Calculated properties

Formula, Space group, System, Theory, Ground-state Bader charge of O [e]
InGaZnO4, P2/m, "interstitial O next to interstitial O, Ga and Zn ordered in rows, charge -2, on the O site with 2 Ga at 1.89 to 1.90 Å and 2 Zn at 1.99 to 2.34 Å, atom: O with 1 O at 1.50 Å, 1 Ga at 1.91 Å and 2 Zn at 2.08 to 2.23 Å, part of the defect", r²SCAN, -0.73